According to r2SCAN meta-GGA, tetragonal Mg2CoPd5B2 [P4/mbm, no. 127] has a magnetic moment of 0.0 μB/atom. According to DFT (PBE), Na3Cd2IrO6 [C2/m] has a largest site-resolved magnetic moment of 0.83 Bohr magnetons, a magnetisation μ_0M of 0.00 T, a spin polarization ratio at the Fermi energy (absolute value) of 0.0 % and a ferromagnetic stabilization energy relative to the lowest competing magnetic order of -10 meV per magnetic atom. At the DFT (PBE) level, monoclinic NaB2F7 [C2/c, no. 15] shows a magnetic moment of 0.0 μB/atom. At the r2SCAN+rVV10 level, monoclinic PdPtCl6 [C2/c, no. 15] (no spin) shows a computed minimum direct band gap of 1.44 eV. At the r2SCAN meta-GGA level, hexagonal CsPaS3 [P6_3/mmc, no. 194] shows a magnetic moment of 0.0 μB/atom. At the r2SCAN meta-GGA level, hexagonal Li2NbVO4 [P6_3/mmc, no. 194] shows an E_form of -2.6 eV per atom. According to r2SCAN+U, monoclinic FeNbO4 [P2/c, no. 13] has a magnetic moment of 0.0 μB/atom. At the DFT (PBE) level, hexagonal CsBi2F7 [P6_3/mmc, no. 194] shows a magnetic moment of 0.0 μB/atom. According to r2SCAN meta-GGA, cubic Rb2NaAgF6 [Fm-3m, no. 225] has a computed minimum direct band gap of 1.34 eV. According to DFT (PBE), LiBr [R-3] has a bulk modulus of 9 GPa. In the lab, LiBr (NaCl structure, Fm-3m) shows a bulk modulus of 23.8 GPa (298 K, adiabatic). At the r2SCAN meta-GGA level, tetragonal NiBe5B [P4/mmm, no. 123] shows an E_form of -0.1 eV per atom. At the r2SCAN meta-GGA level, tetragonal RaSrSnO4 [P4/nmm, no. 129] shows a cell volume per atom of 16 Å^3/atom. At the r2SCAN meta-GGA level, monoclinic BeSiN2 [Cc, no. 9] shows a mass density of 2.90 g/cc and a cohesive energy E_c of 5.76 eV per atom. Experimentally, BeSiN2 (wurtzite, P63mc) has a density of 3.24 g/cm³ (X-ray density). At the r2SCAN meta-GGA level, tetragonal Mn4SnSe2 [I4/mmm, no. 139] shows a cell volume per atom of 23 Å^3/atom. According to r2SCAN+rVV10, tetragonal AgZnNbSe4 [P-42m, no. 111] has a magnetic moment of 0.0 μB/atom. According to r2SCAN meta-GGA, HfZrB4 [Cmmm] has a magnetic moment of 0.0 μB/atom.